First-principles data

r2SCAN predicts that the CaMgTaN<sub>3</sub> (100) surface in No. 11 (11.5 Å thick) has an ionisation energy of 2.68 eV.

PBEsol predicts that neutral antisite Hf on the Al sublattice (12-fold site) in HfCoAl<sub>5</sub> in No. 123 (28 atoms per supercell, pure elements as reference) has an energy of formation of 0.80 eV.

PET-OMat-S (machine-learned potential) gives a neutral vacant N site (next to 1 Al and 5 Sc) in YSc<sub>4</sub>AlN<sub>6</sub> in No. 6 (24 atoms per supercell, pure elements as reference) an energy of formation of 3.41 eV.

rVV10 gives CrRh<sub>4</sub> in No. 87 a near-Fermi-level density of states (DOS, window half-width ≈ 0.2 eV) of 1.158 states/eV per atom, a spin polarization near E<sub>F</sub> of 10.15 % and a largest atomic spin magnetic moment of 1.466 μ_B.

PBEsol predicts that a neutral vacant Cu site in ScCu<sub>4</sub>P<sub>2</sub> in No. 136 (28 atoms per supercell, pure elements as reference) has an energy of formation of 0.39 eV.

PBEsol predicts that PbCd<sub>3</sub>Se<sub>4</sub> in No. 121 has a static dielectric constant ε<sub>0</sub> of 11.5.

HSE06 predicts that a neutral vacant Ti site (13-fold site) in Ti<sub>6</sub>VSb<sub>2</sub> in No. 189 (supercell of 27 atoms) has a near-Fermi-level density of states (DOS, window half-width ≈ 0.4 eV) of 0.669 states/eV per atom.

PBE0 predicts that ordered Al<sub>0.5</sub>Ga<sub>0.5</sub>BiV<sub>2</sub>O<sub>8</sub> in No. 1 has a calculated bandgap energy of 3.84 eV.

HSE06 predicts that YbCuAl<sub>2</sub> in No. 12 has a near-Fermi-level density of states (DOS, window half-width ≈ 0.4 eV) of 0.351 states/eV per atom.

r2SCAN gives the L12 Fe<sub>3</sub>Ga (311) surface (4.3 Å thick) a surface energy per unit area of 2.09 J/m².

r2SCAN predicts that MgFeRhPt in F-43m has a lattice parameter a of 6.114 angstrom.

HSE06 gives the (010) surface of BaAu2GeTe4 in I222 (15.9 Å film) a surface energy per unit area of 0.10 J/m².

PBEsol predicts that CaAl2Se4 in I422 has an electron effective mass of 0.37 mₑ.

HLE16 predicts that Pb<sub>3</sub>CdSSe<sub>3</sub> in No. 8 has an electron effective mass of 0.27 mₑ.

PBEsol gives substitutional Ge in hcp Co in No. 194 (2.78% Ge substitution) (remark: doubtful: the k-mesh, or the interpolation on it, may be too coarse) a net spin magnetic moment per cell of 53.93 μ_B and a largest atomic spin magnetic moment of 1.665 μ_B.

PBEsol gives a slab cut parallel to the (010) plane of CaAuZn<sub>2</sub> (~10 Å thick, indexed on the ordered crystal's axes, outermost Ca replaced by Sr) a near-Fermi-level density of states (DOS, window half-width ≈ 0.2 eV) of 0.618 states/eV per atom.

HSE06 gives the (11-20) surface of RaCa2Sb2 in P-3m1 (10.3 Å film) a calculated bandgap energy of 1.66 eV.

PET-OMat-S (machine-learned potential) gives Co<sub>3</sub>Ru<sub>3</sub>Ge<sub>2</sub>Si in No. 189 a volume of 13.0 Å³ per atom.

HSE12 gives the ordered In<sub>0.2</sub>Al<sub>0.8</sub>As<sub>0.4</sub>Sb<sub>0.6</sub> (010) surface in No. 8 (6.4 Å thick) an ionisation energy of 5.57 eV.

HSE06 gives ThFe<sub>2</sub>Ge<sub>2</sub> in No. 139 a near-Fermi-level density of states (DOS, window half-width ≈ 0.2 eV) of 0.430 states/eV per atom.

BEEF-vdW gives the Hf<sub>2</sub>PtAu (100) surface in No. 11 (10.2 Å thick) an electron work function of 4.04 eV.

BEEF-vdW gives the (100) surface of La2NBi in P4/nmm (9.5 Å film) an electron affinity (EA) of 2.75 eV.

rVV10 predicts that an atomically thin sheet of ordered InTe<sub>0.25</sub>Se<sub>0.375</sub>S<sub>0.375</sub> in No. 8 (number of layers: 1) (remark: doubtful) has an electron affinity (EA) of 4.60 eV.

PBEsol gives the (10-10) surface of KCrS2 in P-3m1 (9.3 Å film) a surface energy per unit area of 0.50 J/m².

PBEsol+D3(BJ) predicts that CsAuClF<sub>2</sub> in No. 12 (remark: doubtful) has a hole effective mass (harmonic mean over directions) of 3.369 mₑ.

PET-OMat-S (machine-learned potential) gives a neutral vacant C site (site 1 of 2) in Nb<sub>2</sub>TiC<sub>3</sub> in No. 12 (36 atoms per supercell, pure elements as reference) an energy of formation of 0.09 eV.

HSE06 predicts that a neutral Cd-on-Pb antisite (site 1 of 3) in Pb6CdTe7 in I4/mmm (28-atom cell, from the pure elements) (remark: doubtful: it includes the strain energy of another functional's geometry) has an energy of formation of 0.18 eV.

PET-MAD-S 1.6 (machine-learned potential) gives CdSn<sub>4</sub>Se<sub>5</sub> in No. 87 a formation energy of -0.46 eV per atom.

r2SCAN predicts that the MoMn<sub>2</sub>Ga (110) surface in No. 225 (6.2 Å thick) (remark: doubtful) has a surface energy per unit area of 1.72 J/m².

r2SCAN predicts that a neutral H interstitial in ScPdCuSn in F-43m (32-atom cell) has a largest atomic shift in the host crystal of 0.175 angstrom.

PBEsol gives Ag substituting for Au (3-fold site) in Sr3Au4Al2 in C2/m (1 in 12) an energy of substitution of 0.95 eV.

PBEsol predicts that the Rh<sub>5</sub>NiAl<sub>4</sub> (110) surface in No. 123 (6.3 Å thick) has a near-Fermi-level density of states (DOS, window half-width ≈ 0.2 eV) of 0.748 states/eV per atom, a spin polarization near E<sub>F</sub> of -21.89 % and a largest atomic spin magnetic moment of 0.931 μ_B.